Calculated properties

[EAM (force field)] PtAl (1 1 0) surface in P4/mmm, 11.4 Å thick layer: surface energy σ = 1.35 J/m2
[PBE] ordered Cd₀.₆Zn₀.₄S (0 1 0) surface in Cm, 4.0 Å thick layer: surface energy σ = 0.28 J/m2
[PET-OMat-S (machine-learned potential)] ordered Hf₀.₅Zr₀.₅As₂ (1 0 0) surface in Pmn2₁, 3.7 Å thick layer: surface energy σ = 0.81 J/m2
[PET-OMAD-S (machine-learned potential)] Sn₆Ge₃PbSi₂ (1 0 0) surface in C2, 19.9 Å thick layer: surface energy σ = 0.81 J/m2
[SevenNet-0 (machine-learned potential)] WGe₂ (1 0 0) surface in I4/mmm, 11.6 Å thick layer: surface energy σ = 1.10 J/m2
[PET-MAD-S 1.6 (machine-learned potential)] NbWO4 in Cmmm, (010) surface, 10.5 Å film: surface energy σ = 1.55 J/m2
[PET-OMat-S (machine-learned potential)] YCu2Ge2 in I4/mmm, (100) surface, 6.0 Å film: surface energy σ = 1.33 J/m2
[PBE] LiRuGa2 in Fm-3m, (110) surface, 4.3 Å film: surface energy σ = 0.91 J/m2
[BLYP] GeSc2SeTe3 in Imm2, (100) surface, 8.7 Å film (remark: doubtful: it includes the strain energy of another functional's geometry): surface energy σ = 0.03 J/m2
[PBE] GaAl2Sb3 in P3m1, (11-20) surface, 8.8 Å film: surface energy σ = 0.49 J/m2
[LDA] Ruddlesden-Popper Ba₂RuO₄ (0 0 1) surface, 20.0 Å thick layer (remark: doubtful: it includes the strain energy of another functional's geometry): surface energy σ = 0.58 J/m2
[r2SCAN] SnC in P3m1, (11-20) surface, 7.2 Å film: surface energy σ = 0.91 J/m2
[RPBE] PbSbO₂Br (1 0 0) surface in I4mm, 5.9 Å thick layer: surface energy σ = 0.36 J/m2
[PBEsol] YGa₂ (112̄0) surface in P6/mmm, 6.4 Å thick layer (remark: doubtful: it includes the strain energy of another functional's geometry): surface energy σ = 1.44 J/m2
[PET-MAD-S 1.6 (machine-learned potential)] Sn₂GeSeTe₂ (112̄0) surface in P3m1, 6.4 Å thick layer: surface energy σ = 0.40 J/m2
[r2SCAN] Au₂CuSn₃ (101̄0) surface in P3̄m1, 11.1 Å thick layer (remark: doubtful: it includes the strain energy of another functional's geometry): surface energy σ = 0.72 J/m2
[PBEsol] YNiC₂ (0 1 0) surface in Amm2, 6.7 Å thick layer: surface energy σ = 2.45 J/m2
[EAM (force field)] NiTi (0 1 0) surface in P2₁/m, 9.9 Å thick layer: surface energy σ = 1.63 J/m2
[SevenNet-l3i5 (machine-learned potential)] beta-SbO₂ (0 0 1) surface, 6.5 Å thick layer: surface energy σ = 0.89 J/m2
[PBE] TiWC (112̄0) surface in P3m1, 4.5 Å thick layer: surface energy σ = 3.18 J/m2
[r²SCAN+D4] Bi₂O₂Se (1 0 1) surface in I4/mmm, 3.7 Å thick layer (remark: doubtful: it includes the strain energy of another functional's geometry): surface energy σ = 0.54 J/m2
[MACE-MPA-0 (machine-learned potential)] Ni3Sn in Pmmn, (100) surface, 8.5 Å film: surface energy σ = 1.54 J/m2
[PW91] In2Si2O7 in C2/m, (110) surface, 15.4 Å film (remark: doubtful: it includes the strain energy of another functional's geometry): surface energy σ = 0.82 J/m2
[r²SCAN+D3(BJ)-ATM] BaZnF₄ (0 1 0) surface in Cmc2₁, 7.3 Å thick layer: surface energy σ = 0.41 J/m2